First-principles data

## CdZn5Se4Te2 [Cm], Ga substituting for Zn (site 5 of 5), 1 in 15
PBEsol+D3(BJ) results
remark: doubtful: it includes the strain energy of another functional's geometry
substitution energy: 0.77 eV

## germanium telluride, neutral tellurium vacancy defect in a sheet, 32-atom cell, Te-rich
r²SCAN results
defect formation energy: 2.26 eV

## Ag2AuSe4V [P-42m]
LDA results
remark: doubtful: the gap is so narrow that the bands may be inverted
mean electron mass: 2.62 electron masses

## CuSbTe (100) surface [Pnma], 12.8 Å film
PBEsol results
mean distance to the nearest neighbour: 2.507 Å
distance between the film's outermost nuclei: 11.01 Å
shortest distance between two atoms: 2.478 Å

## Ag5Cu4 (10-10) surface [P31m], 12.4 Å film
HSE06 results
calculated band gap: 0.00 eV

## Si7C [Cm]
WC results
density of states within about 0.4 eV of the Fermi level: 0.095 states/eV per atom

## In5La9Ru4 [I4/mmm], neutral indium vacancy defect (8-fold site), 36-atom cell, from the pure elements
PBEsol results
defect formation energy: 1.91 eV

## B19′ NiTi (100) surface, 5.6 Å film
r²SCAN results
calculated band gap: 0.00 eV
experiment: bulk NiTi (martensite, P21/m): band gap = 0 eV (metallic, no gap)

## I5Na4Tl (010) surface [Immm], 13.2 Å film
r²SCAN results
calculated band gap: 3.87 eV

## CSi4 [Imm2], neutral silicon vacancy defect (site 5 of 5), 30-atom cell, C-rich
MACE-MPA-0 (machine-learned potential) results
remark: doubtful: it relaxed to a cell whose proportions differ from the given one's by over 8%
defect formation energy: 1.06 eV

## CdHg2Te5Zn2 [Cm], neutral mercury vacancy defect (site 1 of 2), 30-atom cell, from the pure elements
PET-OMAD-S+D3(BJ) (machine-learned potential) results
defect formation energy: 1.33 eV

## N2TeZr2 [P63/mmc], bismuth substitutional on tellurium, 1 in 6
PBEsol results
density of states within about 0.4 eV of the Fermi level: 0.166 states/eV per atom